| Formula | Space group | Method | Result |
|---|---|---|---|
| Al3EuO8Pb2 | Pn-3m | r2SCAN | elastic stiffness C11 146 GPa; elastic stiffness C12 81.7 GPa; elastic stiffness C44 64.4 GPa |
| Al4CaGe2Pt | R-3m | r2SCAN | average Bader volume of Ca 14.4 Å³; average Bader volume of Pt 38.6 Å³; average Bader volume of Al 7.9 Å³; average Bader volume of Ge 37.1 Å³ |
| NaH2PO4·H2O | Pna21 | r2SCAN | hydrostatic pressure coefficient of the energy gap 105 meV/GPa; calculated volume deformation potential of the band gap aV -3.64 eV; calculated change in the smallest direct energy gap per unit volumetric strain -3.74 eV; bulk modulus B 34.6 GPa |
| B4Mo2Zr | Immm | r2SCAN | density of states at the Fermi level 0.35 per eV per atom |